| formula | symmetry | system | functional | ionization energy [eV] |
|---|---|---|---|---|
| Ba2SrSb2 | P21/c | (100) surface, ending in Ba over Sb, from the bulk band edges | hybrid DFT (HSE06) | 3.69 |
| Gd11Y5O24 | C2 | (001) surface, ending in GdO2 over O, 2 Y, O, GdO2, GdO3 and 2 Gd, from the bulk band edges | DFT (r2SCAN) | 5.08 |
| Ni2Sc2O7 (100) surface | Fd-3m, no. 227 | a half-occupied layer of Ni2Sc2 termination above O, from the bulk band edges | r2SCAN+U | 7.23 |
| C12H16CaK2N12O16 (22-1) surface | C2/m, no. 12 | HO (out of HON) termination above H (out of C2H2ON), CN (out of CHN), HO2, a half-occupied layer of K2C2, HON, H (out of CHN), C2HON (out of C2H2ON), N (out of HON) and CHON, from the bulk band edges | r2SCAN+rVV10 | 6.69 |